First-principles data

compound & symmetry & functional & result \\
\hline
HfMnAs2 & P-6m2 & r2SCAN meta-GGA & plasma frequency 2.51 eV; rms Fermi velocity 3.25 ×10⁵ m/s; resistivity times mean free path 27.4 ×10⁻¹⁶ Ω m²; lowest plasma frequency 1.70 eV; highest plasma frequency 2.84 eV; resistivity times mean free path along best axis 21.7 ×10⁻¹⁶ Ω m² \\
La$_{8}$IrCu$_{2}$ & C2/m & r2SCAN meta-GGA & plasma frequency 2.47 eV; rms Fermi velocity 2.96 ×10⁵ m/s; resistivity times mean free path 25.4 ×10⁻¹⁶ Ω m²; lowest plasma frequency 2.16 eV; highest plasma frequency 2.77 eV; resistivity times mean free path along best axis 20.8 ×10⁻¹⁶ Ω m² \\
ZrPTe & Immm & r2SCAN meta-GGA & plasma frequency 0.89 eV; rms Fermi velocity 3.36 ×10⁵ m/s; resistivity times mean free path 221 ×10⁻¹⁶ Ω m²; lowest plasma frequency 0.84 eV; highest plasma frequency 0.98 eV; resistivity times mean free path along best axis 198 ×10⁻¹⁶ Ω m² \\
ScMgNiRh & F$\bar{4}$3m & r2SCAN meta-GGA & plasma frequency 3.79 eV; rms Fermi velocity 4.75 ×10⁵ m/s; resistivity times mean free path 18.1 ×10⁻¹⁶ Ω m² \\